According to HSE06, (N2)_i in a-InGaO (In:Ga = 3:1) (void-adjacent site average) (remark: a learned potential made the glass; not checked against measurements; a lower hop is often missed; one hop doesn't show how mobile it is) has a lowest single-hop migration barrier of N2 in charge state 0 of 1.82 eV.
At the HISS level, an interstitial H2 molecule in 4:2:3 amorphous In-Ga-Zn oxide (ratio In:Ga:Zn) (void-adjacent site average) (remark: a learned potential made the glass; not checked against measurements) shows a lowest single-hop migration barrier of H2 in charge state 0 of 1.35 eV.
At the HSE06 (relaxed in HSE06) level, oxygen interstitial defect in a-Ga-Zn-O, Ga/Zn = 1/2 (site average) (remark: a learned potential made the glass; not checked against measurements; it may sooner change its charge at some sites; a lower hop is often missed) shows a lowest single-hop barrier (charge -2, the spare oxide ion moves on) of 0.84 eV.
At the HSE06 level, V_O in amorphous In-Ga-Zn-O (In:Ga:Zn = 1:3:2 at. ratio) (average over 3 sites, each O site surrounded by 2 Ga + 1 Zn) (remark: a learned potential made the glass; not checked against measurements) shows a lowest one-hop vacancy diffusion barrier, q = +2 of 0.49 eV.
According to r2SCAN, an interstitial N2 molecule in 1:1:2 amorphous In-Ga-Zn oxide (ratio In:Ga:Zn) (void-adjacent site average) (remark: a learned potential made the glass; not checked against measurements; a lower hop is often missed; one hop doesn't show how mobile it is) has a lowest single-hop migration barrier of N2 in charge state 0 of 1.87 eV.
According to HISS, oxygen vacancy (V_O) in amorphous indium gallium oxide with In:Ga = 1:5 (site average) (remark: a learned potential made the glass; not checked against measurements) has a lowest one-hop vacancy diffusion barrier, q = +2 of 0.84 eV.
At the r2SCAN level, an O vacancy in amorphous In-Ga-Mg oxide (In:Ga:Mg = 1:1:1) (mean over sites) (remark: a learned potential made the glass; not checked against measurements) shows a lowest one-hop vacancy diffusion barrier, q = +2 of 0.62 eV.
According to HSE06 (relaxed in HSE06), hydrogen interstitial defect in a-In-Si-O, In/Si = 5/1 (site average) (remark: a learned potential made the glass; not checked against measurements; in r2SCAN it would probably ionise first at some sites) has a minimum single-hop migration barrier of H among metal sites, q = -1 of 0.78 eV.
According to HISS, interstitial molecular O2 in amorphous InGaZnO4 quenched at 270 K/ps (void-adjacent site average) (remark: a learned potential made the glass; not checked against measurements; it may sooner change its charge at most sites; a lower hop is often missed; one hop doesn't show how mobile it is) has a lowest single-hop migration barrier of O2 in charge state 0 of 1.64 eV.
At the HSE06 level, hydrogen interstitial defect in a-In-Si-O, In/Si = 14/1 (mean over 4 sampled sites with 2 In nearby) (remark: a learned potential made the glass; not checked against measurements; in r2SCAN it would probably ionise first at some sites) shows a minimum single-hop migration barrier of H among metal sites, q = -1 of 0.87 eV.
At the r2SCAN level, interstitial O in amorphous In-Zn oxide (In:Zn = 1:1) (mean over sites) (remark: a learned potential made the glass; not checked against measurements; it may sooner change its charge at most sites; a lower hop is often missed; the sites that gave a value needn't be typical) shows a lowest single-hop barrier (charge -2, the spare oxide ion moves on) of 0.74 eV.
According to HSE06, O_i in a-In2O3 (site average) (remark: a learned potential made the glass; not checked against measurements; it may sooner change its charge at most sites; a lower hop is often missed) has a lowest single-hop barrier (charge -2, the spare oxide ion moves on) of 0.86 eV and a lowest single-hop barrier (charge 0, the O-O bond passes to another pair of O) of 1.36 eV.
According to HSE06, V_O in amorphous In-Sn-Zn-O (In:Sn:Zn = 3:1:2 at. ratio) (average over 3 sites, each O site surrounded by 3 In + 1 Zn) (remark: a learned potential made the glass; not checked against measurements) has a lowest one-hop vacancy diffusion barrier, q = +2 of 0.65 eV.
At the DD-PBE0 level, an O vacancy holding two H in amorphous Ga-Zn oxide (Ga:Zn = 1:5) (site average) (remark: a learned potential made the glass; not checked against measurements) shows a minimum single-hop migration barrier of H among metal sites, q = 0 of 0.80 eV, a minimum single-hop activation energy for 2 M–H → M–H + OH (q = 0) of 1.83 eV and a smallest single-jump barrier from two H on metal atoms to molecular H2 in the 0 charge state of 2.18 eV.
According to HSE06 (relaxed in HSE06), oxygen vacancy (V_O) in amorphous indium yttrium oxide with In:Y = 5:1 (site average) (remark: a learned potential made the glass; not checked against measurements) has a lowest one-hop vacancy diffusion barrier, q = +2 of 0.66 eV.
At the HSE06 level, a-In-Si-Zn-O (In:Si:Zn = 3:1:2) containing an H_i defect (averaged over 6 sites with In1Zn1 surroundings) (remark: a learned potential made the glass; not checked against measurements; in r2SCAN it would probably ionise first at some sites; a larger cell would probably lower r2SCAN's barrier at some sites) shows a lowest single-hop barrier from metal-bound H to hydroxyl, charge state -1 of 1.19 eV.
At the HISS level, hydrogen interstitial defect in a-In-Sn-O, In/Sn = 5/1 (site average) (remark: a learned potential made the glass; not checked against measurements) shows a lowest one-hop O–O proton transfer barrier, q = +1 of 0.70 eV.
At the HSE06 level, a-In-Ga-Zn-O (In:Ga:Zn = 1:4:1) containing an F_i defect (site average) (remark: a learned potential made the glass; not checked against measurements; a lower hop is often missed; one hop doesn't show how mobile it is) shows a minimum E_a for a single F hop (q = -1) of 1.11 eV.
At the DD-PBE0 level, interstitial Cl in amorphous In-Ga-Zn oxide (In:Ga:Zn = 2:1:1) (mean over sites) (remark: a learned potential made the glass; not checked against measurements; a lower hop is often missed; one hop doesn't show how mobile it is; the sites that gave a value needn't be typical) shows a minimum E_a for a single Cl hop (q = -1) of 1.65 eV.
According to DD-PBE0, an O vacancy in amorphous In-Ta oxide (In:Ta = 5:1) (mean over sites) (remark: a learned potential made the glass; not checked against measurements) has a lowest one-hop vacancy diffusion barrier, q = +2 of 0.62 eV.
According to HSE06 (relaxed in HSE06), F-doped amorphous In-Zn-O (one F_O, In:Zn = 1:2) (site average) (remark: a learned potential made the glass; not checked against measurements; a lower hop is often missed; one hop doesn't show how mobile it is) has a minimum E_a for a single F hop (q = +1) of 1.18 eV.
According to HISS, interstitial O in amorphous In-Ga-Zn oxide (In:Ga:Zn = 4:1:1) (mean over sites) (remark: a learned potential made the glass; not checked against measurements; it may sooner change its charge at most sites; a lower hop is often missed) has a lowest single-hop barrier (charge -2, the spare oxide ion moves on) of 1.13 eV and a lowest single-hop barrier (charge 0, the O-O bond passes to another pair of O) of 1.75 eV.
According to HSE06 (relaxed in HSE06), substitutional F at the O site in a-InGaZnO with In:Ga:Zn = 2:1:2 (site average) (remark: a learned potential made the glass; not checked against measurements; a lower hop is often missed; one hop doesn't show how mobile it is) has a minimum E_a for a single F hop (q = +1) of 1.46 eV.
At the HSE06 level, interstitial H in amorphous In-Sc oxide (In:Sc = 5:1) (mean over sites) (remark: a learned potential made the glass; not checked against measurements) shows a lowest one-hop O–O proton transfer barrier, q = +1 of 0.64 eV.